Simulation summary

According to PBEsol ΔSCF on r2SCAN+rVV10 geometries, a surface Zn atom (bonded to 4 O, and to O of the adsorbate; 1.1 Å below the adsorbate-free surface's top heavy atom) beside reacted acetic acid (split into C2H3O2 (on Zn) and H (on O)) on (0001) face of wurtzite-structure ZnO after hydroxylation, carrying 5.6 OH bridges per nm² (coverage 0.92 per nm²) (remark: the slab has an unscreened polarization field; the slab's own field lowers the top's lines by roughly 0.2 eV against the substrate's; other products may be lower) has a Zn 2p3/2 core-level shift with respect to the substrate line of 0.17 eV.